Simulation summary

compound, space group, case, functional, electron effective mass [m0]
MgZn3SSe3, Pm, +1% biaxial strain in the (001) plane, DFT-r2SCAN, 0.16
NaLiS2, #156, "(0001) biaxial strain, ε = +1.5%", DFT-PBEsol, 0.54